Simulation summary

zinc-blende InP, N(P)–Mg(In) pair, charge -1, C3v symmetry, local vibrational mode: the 2nd highest of 4, 2-fold degenerate by HSE06 at r²SCAN's lattice => harmonic vibrational frequency (64-site supercell, single k-point) 464 cm⁻¹
the gas-phase ligand exchange B(CH2CH3)(CH3)2 + Zn(C2H5)2 → B(CH2CH3)2(CH3) + Zn(C2H5)(CH3) by r²SCAN-D4//ωB97X-D3(BJ) (remark: not checked against measurements) => ΔHTS (298 K, singlet, step 2 of 2, vs. separated reactants) 2.4 kJ/mol
near-interface C dangling bond (three C–Si back bonds) in polar-face 4H-SiC/SiO2 after O addition, 0.9 Å deep in 4H-SiC, interface 2, C-face (000-1) 4H-SiC/SiO2 by HISS (remark: one site in one model; the site was built around H, so may be tight; a lower structure may be missing; not checked against measurements) => reaction energy ΔE for passivation with O2 molecules as the atom reservoir (ΔE < 0 if exothermic, EF at midgap in 4H-SiC) -1.02 eV, passivation reaction energy (negative if exothermic) from H2O, releasing H2 (Fermi level at mid-gap of 4H-SiC) 1.74 eV
NH2/NH-terminated β-Si3N4(0001) (6.0 NH2 nm⁻², 6.0 NH nm⁻²), band of the skeletal bend at C bonded to O and Ru (mixed with the skeletal bend at Ru bonded to six C and N; 2 modes per cell) at the reacting site after the step Ru(dmbd)(CO)3 → Ru(dmbd)(CO)2* + CO (dmbd = 2,3-dimethylbutadiene), slab model with a cell area of 1.5 nm² by r²SCAN+rVV10 (remark: such values missed their lab check in r2SCAN+rVV10; the product may have lower forms; less sure, as it couples to atoms that were held) => ω_harm (intensity-weighted mean) 474 cm⁻¹
amorphous Ga-Zn oxide (Ga:Zn = 2:1), Ga atom (with a share of the trapped electrons; neighbours O at 1.92, 2.02 and 2.03 Å; nearest metal Zn at 2.49 Å; 3.87 Å from the defect) at an O vacancy holding one H (charge -1; as H on metal; the missing O was bonded to 2 Ga and 1 Zn; nearest metals Ga at 1.7 Å, Zn at 2.0 Å, Ga at 2.5 Å, Zn at 3.0 Å and Ga at 3.1 Å) by DFT (r2SCAN) (remark: such values missed their lab check; a learned potential made the glass; metals trap two of the electrons) => ⁷¹Ga C_Q -31.7 MHz, quadrupolar asymmetry parameter ηQ 0.52
Al0.25Ga0.75N/SiO2 heterostructure formed on the polar surfaces of Al0.25Ga0.75N, Ga atom (bonded to 4 N at 1.95 to 1.97 Å; 3.5 Å from the defect's centre; 3.9 Å into the Al0.25Ga0.75N from the interface at the N face (000-1) of Al0.25Ga0.75N) at interstitial H (charge +1; 5.1 Å into the Al0.25Ga0.75N from the interface at the N face (000-1) of Al0.25Ga0.75N) in a stack by r²SCAN ΔSCF on HSE06 geometries (remark: atoms' shifts narrowly missed their lab check; one small model of the interface) => ΔEB(Ga 2p) relative to the same atom in the defect-free system 0.30 eV
cleavage of the Si–Si bond in the Si cluster model Si(SiH3)F2-SiH3 by aqueous OH⁻, +1 explicit H2O, [etchant] = 1 M, associative route by LC-ωPBE-D3(BJ)/SMD//B3LYP-D4 (remark: this method missed its lab check; the change with temperature is unreliable; with so few waters the barrier may be far off) => log10(k_Eyring/s⁻¹) per bond at 80 °C with 1 mol/L etchant 4.7
diffusion of the pair of substitutional Cu and a vacancy on Si sites in bulk fluorite NiSi2 by DFT (r2SCAN) (remark: not checked against measurements) => energy barrier for migration 1.65 eV